Simulation summary

According to rev-vdW-DF2, the surface reaction SiH2I2* → SiH2I* + I* over IrSi(011), Si-terminated, axes b < a < c, with a preadsorbed Si density of 7.6 per nm² (cell cross-section 1.57 nm^2) (remark: DFT didn't follow the whole path) has a Si-I distance in the transition state (breaking bond) of 2.52 Å, a magnitude of the transition state's imaginary frequency (rigid slab) of 72 cm-1, a net Bader charge on the adsorbate in the transition state of -0.07 e and a zero-point correction to the forward barrier of -0.01 eV. At the ωB97M-V//ωB97X-D3(BJ) level, the gas-phase dissociation ScCl3(NMe3) → ScCl3 + NMe3 (remark: not checked against measurements) shows a bond dissociation energy at 0 K of 1.84 eV. According to DFT-PBEsol, Zr at the Ir(111)/3C-SiC(111) coincidence interface with Si-terminated SiC (0.77 nm² of interface per solute atom, surface cell ratio 4:3, relative rotation 30°, residual SiC strain 1.9% / 1.9%) (remark: the same calculation in r2SCAN missed its lab check; an idealized interface, with no sites tried inside the SiC; the conductor would break within itself first; includes a transfer of charge that parted faces wouldn't have) has a Rice-Wang change in the work of separation per solute atom (negative if embrittling) (solute on the SiC fracture surface) of 2.69 eV. At the r²SCAN+rVV10 level, a substrate-free HfO2 film with a thickness of 10 cation layers, cut parallel to the (111) plane of the polar Pca21 crystal (polar axis [001], no adsorbates) (remark: not checked against measurements; the k-mesh can miss a band edge) shows an ionisation energy (polarization's positive face) of 2.59 eV, an ionisation energy (polarization's negative face) of 7.25 eV, an electron affinity (polarization's positive face) of 2.20 eV, an electron affinity (polarization's negative face) of 6.86 eV and a calculated band gap (counting any surface states) of 0.39 eV. According to rev-vdW-DF2, the band of the C-H stretch of CH3 bonded to Al and Mo (the lower in wavenumber of 2 such; one mode per cell) at the reacting site after the step AlMe3 → AlMe2* + Me* on bare Mo(110) (1.1 nm² cell) (remark: the product may have lower forms) has a mean length of the stretching bonds of 1.129 Å. According to r²SCAN ΔSCF on r²SCAN+rVV10 geometries, a C atom (in CH3O; bonded to 3 H and O) of reacted MeOH (split into CH3O (on Ta) and H (on Ta)) on bare θ-TaN(0001), ending in Ta (surface coverage 1.12 nm⁻²) (remark: its lab check passed, but had no case like this; the surface is metastable, as it has a lower form; other products may be lower) has a core-level C 1s binding energy (from the Fermi level, calibrated to one measured line) of 286.46 eV. According to DFT-HSE06, the oxygen interstitial in ordered AlSb0.5As0.5 (P-4m2, tetragonal) (ordered phase of the alloy) has a distance from the O atom to its nearest neighbour, Al (charge +1) of 1.81 Å, a distance from the O atom to its nearest neighbour, Al (charge 0) of 1.81 Å, a distance from the O atom to its nearest neighbour, Al (charge -1) of 1.83 Å and a distance from the O atom to its nearest neighbour, Al (charge -2) of 1.99 Å. At the DFT-PBEsol level, atomic site-swapping disorder in triniobium aluminide (Nb3Al) (Pm-3n, cubic) (degree of long-range order η = 0.75, 1 for perfect order, 0 for a random alloy) shows a density of 7.34 g/cm³ and a volume change from the perfect crystal with as many sites (uncertain by 0.5 points or more) of 0.4 %. At the DFT-r2SCAN level, a substitutional rhenium impurity at the aluminum site in aluminum nitride (AlN) (charge state +4) shows a Bader charge of N (mean over 4 atoms 1.8 Å from the defect's centre) of -1.69 e, a Bader charge of N (one atom 3.0 Å from the defect's centre) of -2.38 e and a Bader charge of Al (mean over 12 atoms 3.2 Å from the defect's centre) of 2.40 e. At the LAK on r²SCAN geometries level, an In atom (bonded to 5 O; 3.23 Å from the defect) at interstitial H (charge -1; as H on metal; nearest metals Zn at 1.7 Å, Zn at 1.7 Å, In at 3.2 Å, In at 3.2 Å and Zn at 3.5 Å) in amorphous In-Ga-Zn oxide (In:Ga:Zn = 2:1:2) (remark: such values missed their lab check, which had only other elements; a learned potential made the glass; usually not the lowest form at this charge) shows a quadrupole coupling C_Q of ¹¹⁵In of -209 MHz. At the HSE06 on r²SCAN geometries level, an In atom (bonded to 4 O; to 5 O without the defect; 2.35 Å from the defect) at an O vacancy (charge +2; the missing O was bonded to 3 In and 1 Zn; nearest metals In at 2.3 Å, In at 2.4 Å, In at 2.7 Å, Zn at 2.8 Å and Zn at 3.2 Å) in amorphous In-Zn oxide (In:Zn = 1:5) (remark: such values missed their lab check, which had only other elements; a learned potential made the glass) shows a quadrupole coupling C_Q of ¹¹⁵In of -195 MHz. According to r²SCAN on HSE06 geometries, a substitutional gallium impurity at the aluminum site adjacent to a substitutional hafnium impurity at the aluminum site in sapphire (alumina) (charge 0, spin 1/2, about C3 symmetry, nucleus: Hf with 6 O at 2.04 to 2.09 Å, part of the defect, 2.67 Å from the atom with the most spin) (remark: this charge is never the stable one) has a net spin on the atom (in its Voronoi cell) of 0.213 electrons. At the DFT-r2SCAN level, a Ga atom (neighbours O at 1.83, 1.89 and 1.94 Å; nearest metal Zn at 2.87 Å; 1.92 Å from the defect) with the most spin in its sphere at an O vacancy holding one H (charge 0; as H on metal; the missing O was bonded to 1 Ga and 2 Zn; nearest metals Ga at 1.9 Å, Zn at 1.9 Å, Zn at 2.2 Å, Zn at 3.4 Å and Ga at 3.8 Å) in InGaZnO4 (amorphous) (remark: a learned potential made the glass; it may ionize in a larger cell; this form is never the stable one in HSE06) shows a net s spin on the atom (in its PAW sphere) of 0.173 electrons, a net p spin on the atom (in its PAW sphere) of 0.107 electrons and a net d spin on the atom (in its PAW sphere) of -0.003 electrons. According to DFT-r2SCAN, an O atom (bonded to 2 Ga and 2 Zn; 2.95 Å from the defect) at interstitial H (charge +1; as a hydroxyl; nearest metals Zn at 2.5 Å, Ga at 2.7 Å, In at 2.8 Å, Zn at 3.0 Å and Zn at 3.1 Å) in amorphous In-Ga-Zn oxide (In:Ga:Zn = 1:3:6) (remark: not checked against measurements; a learned potential made the glass; without the cell's charged background, about 0.2 eV higher per unit of positive charge; with the core hole its sign may differ) has an initial-state O 1s binding-energy shift (relative to its element's mean in the defect-free film) of 0.27 eV and an initial-state O 1s binding-energy shift (relative to the same atom without the defect) of -0.08 eV. According to rev-vdW-DF2//r²SCAN+rVV10, the etch step *RuCl + *Cl → RuCl2(g) (the Ru is an adatom, and takes Cl from the terrace) on RuAl(110), terrace coverage 6.0 Cl/nm² (1.00 nm^2 surface supercell) (remark: not checked against measurements; its electronic state is in doubt; r2SCAN+rVV10's magnetism here may be an artefact) has a reaction energy (to the adsorbed products, before desorption) of 0.11 eV and a reaction energy (to the adsorbed product in its lowest form found) of 0.11 eV. According to DFT-HSE06, Ti on Hf's site next to Y on Hf's site in HfSiO4 (I41/amd) (charge 0, spin 1/2, about C1 symmetry, nucleus: Ti with 8 O at 1.96 to 2.57 Å, part of the defect, 2.18 Å from the atom with the most spin) has a net spin on the atom (in its Voronoi cell) of -0.024 electrons, a net s spin on the atom (in its PAW sphere) of -0.002 electrons, a net p spin on the atom (in its PAW sphere) of -0.002 electrons and a net d spin on the atom (in its PAW sphere) of -0.022 electrons. According to r²SCAN+rVV10//rev-vdW-DF2, the reaction Ir(acac)3* → Ir(CH3C(O)CC(CH3)O)(acac)2* + H* on Ir(211) predosed with 2.2 Si per nm² (1.82 nm² cell, acac: acetylacetonate) (remark: the same calculation in rev-vdW-DF2 missed its lab check on clean surfaces' barriers; the barrier may be far too high, as the path may not begin at the reactant's lowest pose) has an activation barrier from the adsorbed reactant of 0.88 eV and an energy of the transition state relative to the gas-phase reactant of -2.84 eV. According to ωB97X-D3(BJ), the transition state of the gas-phase protolysis Rh(Me-amd)(CO)2 + PH3 → Rh(PH2)(CO)2 + HMe-amd (singlet path; HMe-amd: N,N'-dimethylacetamidine, Me-amd: N,N'-dimethylacetamidinate) has a Rh-N distance (breaking bond) of 2.09 Å, a Rh-N Mayer bond order (breaking bond) of 0.39, a H-P distance (breaking bond) of 1.53 Å, a H-P Mayer bond order (breaking bond) of 0.77, a Rh-P distance (forming bond) of 2.32 Å and a Rh-P Mayer bond order (forming bond) of 0.74. According to HISS, a substitutional carbon impurity at the silicon site adjacent to a substitutional carbon impurity at the silicon site in beta-silicon nitride (total magnetic moment 0 μB for q = -2 and 1 μB for q = -3, metastable configuration at q = -2) (remark: it has rearranged away from the named sites; one charge is never the lowest (negative U); this method missed its lab check) has a transition level above valence band (-2/-3) of 3.79 eV and a transition level below conduction band (-2/-3) of 2.84 eV. At the transition-state theory on RPBE//r²SCAN+rVV10 level, the reaction C (second layer) + Si (top layer) → C (top layer) + Si (second layer) (direct exchange between the top two layers; the two bonded atoms swap places directly, with no adatom or vacancy to help) on clean Si(001) 2×1 (periodic surface cell, 2.36 nm²) (remark: not checked against measurements; a bare dimer is flat rather than buckled in some state; a structure isn't fully relaxed; its electronic state is in doubt; the reference surface relaxed to a lower form) shows a log10 of the rate constant of crossing the barrier in s⁻¹ (400 °C) of -0.6, a log10 of the rate constant of crossing the barrier in s⁻¹ (600 °C) of 2.6, a log10 of the rate constant of crossing the barrier in s⁻¹ (800 °C) of 4.6 and a log10 of the rate constant of crossing the barrier in s⁻¹ (1000 °C) of 6.0. According to r²SCAN+rVV10, a bilayer of BiTeCl (Cl-Bi-Te from the bottom) on BiTeCl (Te-Bi-Cl from the bottom) sliding from AbC AbC to AbC BcA stacking (sites lettered from the bottom, anions in capitals) (remark: not checked against measurements) has a peak interlayer shear stress (out of AbC BcA stacking) of 435 MPa. At the r²SCAN-D4/SMD//B3LYP-D4 level, aqueous-phase Si–Cl bond breaking induced by the HF2⁻ ion in Si(SiH3)3–Cl (model cluster for halogen-etched silicon) (with 6 extra explicit water molecules and 1 M etchant, via an associative route) (remark: this method missed its lab check) shows a Gibbs energy of the reactant complex relative to the separated reactants (25 °C) of 23.2 kJ/mol, a Gibbs energy of the intermediate relative to the separated reactants (adduct, 25 °C) of 0.9 kJ/mol and a Gibbs energy of the product complex relative to the separated reactants (25 °C) of -16.9 kJ/mol. According to r²SCAN ΔSCF on r²SCAN+rVV10 geometries, a surface O atom (bonded to H and 2 Ga; 0.1 Å below the adsorbate-free surface's top heavy atom) beside the adsorbed product of the step H2 → H* + H* (H2 dissociates at a bond to H) on bare β-Ga2O3(010) (coverage 0.73 per nm²) (remark: its lab check passed, but had no case like this; the surface is metastable, as it has a lower form; the product may have lower forms) has a core-level O 1s binding energy (from the vacuum level of the adsorbate-free surface, calibrated to one measured line) of 538.16 eV, a core-level O 1s binding-energy shift (relative to the substrate's own line) of 1.82 eV, an initial-state part of the O 1s shift (relative to the substrate's own line) of 0.92 eV and a final-state (screening) part of the O 1s shift (relative to the substrate's own line) of 0.90 eV. According to LAK on r²SCAN geometries, an O atom (bonded to 1 In and 2 Ga; 2.58 Å from the defect) at interstitial H (charge -1; as H on metal; nearest metals In at 1.8 Å, In at 2.1 Å, Ga at 2.7 Å, In at 3.2 Å and Ga at 3.4 Å) in amorphous In-Ga-O with In:Ga = 1:1 (remark: such values missed their lab check; a learned potential made the glass; usually not the lowest form at this charge; includes a lasting rearrangement of the glass) has a quadrupole coupling C_Q of ¹⁷O of 3.27 MHz.